{"compound": "RhIrBaO6", "space_group": "P-31m, trigonal", "method": "MACE-MPA-0 (machine-learned potential)", "G_VRH [GPa]": 26.30, "Young's modulus (Voigt–Reuss–Hill average) [GPa]": 71.00, "maximum zone-centre phonon frequency ω_max of the modelled cell [cm-1]": 575.3, "configurational energy (P312 ordering taken as zero) [meV/atom]": 36.46, "Poisson's ratio (Hill)": 0.350, "aggregate compressional wave velocity V_P [km/s]": 4.288}